DFT results

| compound | case | method | remark | result |
|---|---|---|---|---|
| amorphous silicon oxycarbide with 9% C and no H (modelled as Si42C10O64) | one HF molecule | transition-state theory on r2SCAN on r2SCAN+rVV10 geometries | not checked against measurements; the glass is a bond-switching model; may hold only below about 10^3 Pa; for the intact gas, which may also react with the glass; uncertain by an order of magnitude or more; a real film may be far more permeable; in some cells a lower path may be missing, or one of the path's saddles is unconfirmed, so the barrier may be too low | log₁₀[P/(mol m⁻¹ s⁻¹ Pa⁻¹)] for the dilute gas at 25 °C, 5-cell median -14.8 |
| amorphous SiO2 | one H2O molecule, at one cell's bottleneck, centred 2.48 Å from the nearest atom of the undisturbed glass, closest contact H to O 1.86 Å | transition-state theory on r2SCAN+rVV10 | this method missed its lab check on average over such films; a learned potential made the glass; may hold only below about 10^5 Pa; the gas only turns or shifts at the saddle; the barrier is only a lower bound for its path; one of the path's saddles is unconfirmed, so the barrier may be too low; the top is approximate, as no saddle converged; uncertain by an order of magnitude or more; a real film may be far more permeable | log10 of that cell's dilute-gas permeability in mol/(m s Pa) at 25 °C -12.3 |
| porous OSG (SiCOH) network of composition Si27C18O45H54 with three Si atoms for every two methyl groups | one Xe atom, at one supercell's bottleneck, with a closest Xe–H contact of 3.35 Å and its centre 2.98 Å from the nearest atom of the empty host | transition-state theory on r2SCAN+rVV10 | not checked against measurements; the glass is a bond-switching model; uncertain by an order of magnitude or more; a real film may be far more permeable | log10 of that cell's dilute-gas permeability in mol/(m s Pa) at 25 °C -10.9; log10 of that cell's dilute-gas permeability in mol/(m s Pa) at 200 °C -11.8; log10 of that cell's dilute-gas permeability in mol/(m s Pa) at 400 °C -12.2 |